Simulation summary

rev-vdW-DF2 run on In2Al2N3Sb (P3m1), at 2 GPa finished: volume per atom = 16.3 Å^3/atom